When cubic GaLi2Rh [F-43m, cubic] (+1.2% (001) biaxial strain) is calculated with DFT-HSE06, the theoretical band gap is 0.00 eV.